When the first transition state in the aqueous oxidation of the Si-Ge bond of Si(GeH3)2(OH)-GeH3 (a cluster model of SiGe) by peracetic acid with HF (3 further explicit waters, etchant at 1 mol/L, its parts already together, multistep oxidation; at this point: Si-O forms and H transfer) is calculated with B3LYP-D4/C-PCM, the distance between the central Si and the leaving Ge is 2.406 angstrom, the imaginary frequency magnitude is 110 cm-1, the Si···O distance for the bond being formed is 2.149 angstrom and the angle between the forming bond and the leaving-group bond is 81 deg. When the first intermediate in the aqueous cleavage of the Si-Ge bond of Si(OH)3-GeH3 (a cluster model of SiGe) by water (helped by H3PO4) (3 further explicit waters, etchant at 1 mol/L, associative path; at this point: adduct) is calculated with B3LYP-D4/C-PCM, the distance between the central Si and the leaving Ge is 2.395 angstrom. When TS-1 of the aqueous oxidation of the Si–Ge bond of SiH(OH)<sub>2</sub>–GeH<sub>3</sub> (cluster representing SiGe) by H<sub>2</sub>SO<sub>5</sub> (3 further explicit waters, etchant at 1 mol/L, its parts already together, multistep oxidation; at this point: Si-O forms and 2 H transfers) is calculated with B3LYP-D4/C-PCM, the distance between the central Si and the leaving Ge is 2.389 angstrom, the imaginary frequency magnitude is 288 cm-1, the Si···O distance for the bond being formed is 2.568 angstrom and the angle between the forming bond and the leaving-group bond is 81 deg. We ran B3LYP-D4/C-PCM on the first intermediate in the aqueous cleavage of the Si-Ge bond of SiH(GeH3)2-GeH3 (a cluster model of SiGe) by F⁻ with NH4⁺ (3 further explicit waters, etchant at 1 mol/L, its parts already together, associative path; at this point: adduct) and found that its distance between the central Si and the leaving Ge is 2.395 angstrom, its interatomic distance between Si and F in the new bond is 1.859 angstrom and its angle between the newly bound group and the leaving group at the reaction center is 91 deg. When the intermediate in the aqueous oxidation of the Si-Ge bond of Si(OH)F<sub>2</sub>-GeH<sub>3</sub> (a cluster model of SiGe) by H<sub>2</sub>O<sub>2</sub> (3 further explicit waters, etchant at 1 mol/L, multistep oxidation; at this point: adduct) is calculated with B3LYP-D4/C-PCM, the distance between the central Si and the leaving Ge is 2.409 angstrom. We ran B3LYP-D4/C-PCM on the third transition state (TS3) in the aqueous cleavage of the Si-Ge bond of Si(GeH<sub>3</sub>)(OH)<sub>2</sub>-GeH<sub>3</sub>, a cluster model of SiGe, by F⁻ (4 further explicit waters, etchant at 1 mol/L, associative path; at this point: H transfer) and found that its distance between the central Si and the leaving Ge is 4.124 angstrom and its imaginary frequency magnitude is 1360 cm-1. We ran B3LYP-D4/C-PCM on the first intermediate in the aqueous cleavage of the Si-Ge bond of Si(GeH3)(SiH3)(OH)-GeH3 (a cluster model of SiGe) by HF (3 further explicit waters, etchant at 1 mol/L, associative path; at this point: adduct) and found that its distance between the central Si and the leaving Ge is 2.409 angstrom, its interatomic distance between Si and F in the new bond is 1.834 angstrom and its angle between the newly bound group and the leaving group at the reaction center is 91 deg.